First-principles data

We ran r²SCAN on the MgBeBN (01-13) surface (P-3m1) and found that its E_surf is 1.52 J m-2.
We ran r2SCAN+rVV10 on MgBe5Pd2Te8 (P-4m2) and found that its volume per atom is 24.6 Å³/atom.
When the Cd4BeSe5 (121) surface (I-4) is calculated with r2SCAN+rVV10 (remark: may be polar), the E_surf is 0.67 J m-2.
We ran r²SCAN on alpha-B2O3 (P3121) and found that its formation enthalpy is -2.54 eV per atom. Measurements on B2O3 (P3121) find a formation enthalpy of -1272.8 kJ/mol (α (hexagonal), single crystal).
When the (101) surface of Sc8Hf3TaN12 (C2) is calculated with r²SCAN, the vacuum work function is 1.99 eV.
We ran r2SCANh, of the electrons alone, at long wavelengths on Zn2Sn3O8 (C2/m) and found that its birefringence is 0.155 and its index of refraction (n) is 1.933.
We ran HSE06 on CdGeSe3 (C2221) and found that its calculated band gap is 2.37 eV.
We ran Boltzmann equation in r2SCAN, with Ca's mass set to 207.2 on Tl2Ca2Pb2Mg3Ge4S16 (I-42d) (temperature: 300, mass of: Ca, mass: 207.2) and found that its r2SCAN Boltzmann-transport lattice thermal conductivity κ_lat at 300 K, averaged over x, y and z, with the mass of one element artificially changed is 0.49 W/(m·K), its largest eigenvalue of κ_lat (r2SCAN, phonon BTE, T = 300 K, one element's mass altered) is 0.54 W/(m·K), its r2SCAN BTE phonon thermal conductivity κph in the direction of poorest heat conduction at 300 K, with one element assigned a different mass is 0.47 W/(m·K), its ratio of κph along the most conductive direction to that along the least conductive at 300 K with one element assigned a different mass (Boltzmann transport, r²SCAN meta-GGA) is 1.14, its isotopically pure average lattice thermal conductivity at 300 K (r2SCAN, BTE, one element's mass changed) is 0.49 W/(m·K) and its mean relative phonon linewidth at 300 K (BTE, r2SCAN, one element's mass changed) is 4.33 %.
When GeRe2O6 (P42/mnm) is calculated with r²SCAN, the calculated density is 9.59 g/cm^3, the energy above the lowest-energy combination of other phases is 77 meV atom⁻¹ and the E_coh is 5.63 eV per atom.
When the In3SeS3 (100) surface (I-43m) is calculated with r²SCAN, the ionisation energy is 5.62 eV.
When scandium monogermanide (ScGe) (Cmcm) is calculated with isotropic Eliashberg theory in r2SCAN, the isotropic Migdal–Eliashberg critical temperature is 0.0 K.
We ran r²SCAN on K2SnNb3O9 (P3m1) and found that its B0 is 165 GPa.
When MgSc2TiN4 (P4/mmm) is calculated with r²SCAN (remark: the magnetic order is undecided), the largest local moment is 0.06 μ_B, the volume magnetization μ0M is 0.01 T and the unsigned degree of spin polarisation at EF is 48 %.
When vanadium dioxychloride (VO2Cl) (Pnma) is calculated with r2SCAN+rVV10, the modulus of rigidity is 18 GPa and the modulus of elasticity in tension is 43 GPa.
We ran HSE06 on CaP3NOF18 (P1) and found that its calculated min. direct gap is 4.72 eV.
When CeZr7O16 (I-4m2) is calculated with r²SCAN, the modulus of rigidity is 69 GPa and the modulus of elasticity in tension is 183 GPa.
We ran r²SCAN on Na3Ca3Mg3Sb2PTe3 (P31m) and found that its formation enthalpy is -1.10 eV per atom.
We ran Boltzmann equation in r2SCAN+rVV10 on CuCdBeGaTe4 (I-4) (temperature: 300) and found that its isotropically averaged lattice contribution to the thermal conductivity at 300 K (vdW-corrected r2SCAN) is 7.4 W/(m·K), its lowest principal lattice thermal conductivity at 300 K from the phonon Boltzmann equation with r2SCAN force constants is 6.65 W/(m·K), its anisotropy factor κ_lat(max)/κ_lat(min) at T = 300 K from the BTE with the r2SCAN meta-GGA is 1.16, its average phonon linewidth-to-frequency ratio at 300 K from the Boltzmann transport equation with r2SCAN is 0.99 % and its fraction of the phonon thermal conductivity carried by interband tunneling at 300 K (r2SCAN BTE) is 0.78 %.
We ran PBEsol on the Sc2GaGeO2 (114) surface (P-4m2) and found that its E_surf is 1.17 J m-2.
When V5Ge3 (I4/mcm) is calculated with PBEsol, the total magnetic moment per atom is 0.00 μB/atom.
We ran r²SCAN on the Ti3Mo (105) surface (Immm) and found that its vacuum work function is 3.75 eV.
We ran Boltzmann equation in r2SCAN+U on BaCo2Mn2O8 (C2/m) (temperature: 300) (remark: without scattering by spins) and found that its κl,avg (300 K, phonon BTE, r2SCAN+U) is 28.19 W/(m·K), its lattice thermal conductivity along the least conductive direction at 300 K (r2SCAN+U) is 4.09 W/(m·K) and its r2SCAN+U anisotropy ratio (max/min) of the lattice thermal conductivity at 300 K is 10.5.
We ran HSE06 with spin-orbit coupling on Pb3BiAuS5 (R3m) and found that its Rashba contribution to the spin texture at the valence band edge (HSE06) is 58 %.
When Be2SnGeP4 (P2221) is calculated with HSE06, the calculated band gap is 1.56 eV.
We ran r2SCAN with spin-orbit coupling on platinum disulphide (PtS2) (Fd-3m) and found that its r²SCAN spin-splitting energy ΔE at the VBM is 0.000 meV, its r2SCAN k-linear spin-splitting coefficient at the VBM is 0.00 eV Å, its relative weight of the Rashba component in the r2SCAN valence-band-edge spin texture is 0.00 %, its conduction-band-edge spin splitting calculated with r²SCAN is 0.000 meV and its linear-in-k spin-splitting parameter of the conduction band edge from r²SCAN is 0.00 eV Å.
We ran r2SCAN, from the optical spectrum on CaNd3Te4 (R-3m) and found that its free-carrier plasma energy is 3.98 eV.
We ran r²SCAN on Sc2ZrN2Se (P-3m1) and found that its volume per atom is 14.2 Å³/atom.
When ordered Ge0.75Si0.25O2 (Pmmm) (temperature: 300, grain: 20) is calculated with Boltzmann equation in PET-MAD, on a structure that the potential relaxed and DFT didn't, the mean phonon thermal conductivity κph at 300 K from the Peierls-Boltzmann equation with a learned interatomic potential is 37.98 W/(m·K), the MLIP-BTE lattice thermal conductivity κL in the best-conducting direction at 300 K is 51.96 W/(m·K), the MLIP-BTE phonon thermal conductivity at 300 K, minimised over all directions is 28.47 W/(m·K), the highest-to-lowest directional ratio of lattice thermal conductivity κl at 300 K obtained by solving the BTE with a machine learning potential (MLP) is 1.83, the isotropic average of κl at 300 K in the absence of isotopic disorder (MLFF-based Boltzmann transport calculation) is 39.96 W/(m·K) and the mode-averaged relative phonon linewidth ⟨Γ/ω⟩ (MLFF + BTE, 300 K) is 0.87 %.
When ZnMn2WN4 (I-4) is calculated with HSE06, the largest local moment is 3.98 μ_B, the volume magnetization μ0M is 0.00 T and the energy gain of the FM state over the most stable alternative spin configuration is -174 meV per magnetic atom.
When PdCu5Zn6 (P-3m1) is calculated with r²SCAN, the calculated density is 8.87 g/cm^3, the energy above the lowest-energy combination of other phases is 8 meV atom⁻¹, the E_coh is 2.87 eV per atom and the total DOS at the Fermi energy is 0.28 per eV per atom.
When ilmenite-type CuVO3 (R-3) is calculated with r2SCAN+U, the calculated density is 5.47 g/cm^3 and the energy above the lowest-energy combination of other phases is 16 meV atom⁻¹.
When Y3Au3Sb4 (I-43d) (temperature: 300, bands: hse06, carriers: electrons, doping: 19) is calculated with strained cells' stresses (r2SCAN), the longitudinal elastic modulus (AMSET input) is 141 GPa.